Simulation summary

The (100) surface of FePdP (P4/nmm) (9.0 Å film) was studied in r2SCAN+rVV10, where its magnetic moment per atom equals 0.69 μB/atom.

Tl substituting for In in LaInAl (Pnma) (12.5% Tl) was studied in r2SCAN, where its density of states within about 0.4 eV of the Fermi energy equals 0.638 states/eV per atom.

Within PBEsol, B2Ga2InN5 (P1) (remark: doubtful: it relaxed to a cell whose proportions differ from the given one's by over 8%) is found to have an electron effective mass m* of 0.31 m_e.

Within HSE06, a lithium-on-platinum substitution (site 2 of 2) in D022 Pt3V (I4/mmm) (substitution level 1/24) is found to have an energy of substitution of -0.05 eV.

A neutral iridium vacancy in IrNi3Y2 (R-3m) (supercell size: 24 atoms) was studied in HSE06, where its density of states within about 0.4 eV of the Fermi energy equals 0.538 states/eV per atom.

The (001) face of SnZr2 (I4/mmm) (14.3 Å slab) was studied in WC, where its density of states within about 0.2 eV of the Fermi energy equals 1.704 states/eV per atom.

A neutral Ti-on-Si antisite in TiSiO4 (P-421m) (48-atom cell, from the pure elements) was studied in r2SCAN+rVV10, where its ΔEf equals -1.37 eV.

Neutral antisite aluminum on the arsenic sublattice (site 1 of 2) in Al2As3In2N (Amm2) (32 atoms per supercell, pure elements as reference) was studied in r2SCAN, where its ΔEf equals 2.21 eV.

The (001) surface of NbPtAu (Cmcm) (4.6 Å film) was studied in r2SCAN, where its specific surface energy equals 1.67 J/m2.

Al3Ga2Hf (P-4m2) was studied in PBEsol, where its average volume per atom equals 17.6 Å³/atom.

BCrMgY2 (P4/mmm) was studied in MACE-MPA-0 (machine-learned potential), where its average volume per atom equals 21.5 Å³/atom.

Within r2SCAN+rVV10, the (010) face of cotunnite HfO2 (6.6 Å slab) (remark: doubtful) is found to have a specific surface energy of 1.42 J/m2.